Q: What does BLYP give for monoclinic TiNbC (Cm, monoclinic)?
A: The cell volume per atom is 14.2 Å³/atom.